compound & case & functional & remark & result \\
\hline
hydrogen interstitial (H_i) in a-In-Ga-Zn-O with In:Ga:Zn = 1:4:1 & sample #3 (174 atoms), Fermi level at the CBM, relative to ½H$_{2}$ & hybrid DFT (HSE06) & a learned potential made the glass; not checked against measurements & formation energy at the most stable site (charge +1) -0.38 eV; formation energy at the most stable site (charge -1, counting only the hydride at -1) 0.13 eV \\
O-vacancy defect in low-density a-InGaZnO$_{4}$ (5.24 g cm⁻³) & sample #4 (168 atoms), Fermi level at the CBM, relative to ½O$_{2}$ & DFT (r2SCAN) & a learned potential made the glass; not checked against measurements & formation energy at the most stable site (charge +2) 2.04 eV; formation energy at the most stable site (charge 0) 2.77 eV \\
an O vacancy in amorphous In-Ga-Zn oxide (In:Ga:Zn = 1:1:2) & 162-atom sample no. 2, Fermi level at the conduction band minimum, against ½O2 & HISS & a learned potential made the glass; not checked against measurements & formation energy at the most stable site (charge +2) 3.33 eV; formation energy at the most stable site (charge 0) 2.96 eV \\
hydrogen interstitial (H_i) in a-In-Ga-Zn-O with In:Ga:Zn = 2:1:1 & sample #2 (171 atoms), Fermi level at the CBM, relative to ½H$_{2}$ & hybrid DFT (HSE06) & a learned potential made the glass; not checked against measurements & formation energy at the most stable site (charge +1) -1.09 eV; formation energy at the most stable site (charge -1, counting only the hydride at -1) 0.74 eV; formation energy at the most stable site (charge -1, as a hydroxyl beside two trapped electrons) -0.23 eV \\
H_i in a-Ga-Zn-O (Ga:Zn = 2:1) & sample #7 (168 atoms), Fermi level at the CBM, relative to ½H$_{2}$ & DFT (r2SCAN) & a learned potential made the glass; not checked against measurements; includes a lasting rearrangement of the glass & formation energy at the most stable site (charge -1, as a hydroxyl beside two trapped electrons) 0.21 eV \\
hydrogen interstitial (H_i) in a-In-Ga-Zn-O with In:Ga:Zn = 3:2:1 & sample #8 (174 atoms), Fermi level at the CBM, relative to ½H$_{2}$ & DFT (r2SCAN) & a learned potential made the glass; not checked against measurements; the trap may ionise in a larger cell; includes a lasting rearrangement of the glass & formation energy at the most stable site (charge -1, as a hydroxyl beside two trapped electrons) 0.29 eV \\
hydrogen interstitial (H_i) in a-In-Ga-Zn-O with In:Ga:Zn = 2:3:1 & sample #7 (174 atoms), Fermi level at the CBM, relative to ½H$_{2}$ & DD-PBE0 & a learned potential made the glass; not checked against measurements & formation energy at the most stable site (charge +1) -0.70 eV; formation energy at the most stable site (charge -1, counting only the hydride at -1) 0.02 eV; formation energy at the most stable site (charge -1, as a hydroxyl beside two trapped electrons) -0.07 eV \\
H_i in a-In-Ga-O (In:Ga = 2:1) & sample #8 (180 atoms), Fermi level at the CBM, relative to ½H$_{2}$ & HSE06 (relaxed in HSE06) & a learned potential made the glass; not checked against measurements; includes a lasting rearrangement of the glass & formation energy at the most stable site (charge -1, as a hydroxyl beside two trapped electrons) 0.42 eV \\